Computed values

Task: estimate the r2SCAN with half a core hole result for an O atom (neighbours Ga at 1.84 Å (which has 4 O), Ga at 1.88 Å (5 O), Ga at 1.93 Å (5 O)) in amorphous phase of In-Ga-Zn-O with 1:4:1 cation stoichiometry (defect-free, quenched sample 8, 1 eV broadening, energy scale calibrated to ZnO's measured peak) (remark: such values missed their lab check; a learned potential made the glass).
Answer: onset of the O K-edge absorption (where the cross-section reaches 0.25 Mb) 533.14 eV, centroid of the O K-edge absorption (over 528 to 548 eV) 539.60 eV, peak energy of the O K-edge absorption (1st of 4 peaks) 535.5 eV, peak energy of the O K-edge absorption (2nd of 4 peaks) 538.4 eV, peak energy of the O K-edge absorption (3rd of 4 peaks) 539.9 eV and peak energy of the O K-edge absorption (4th of 4 peaks) 543.9 eV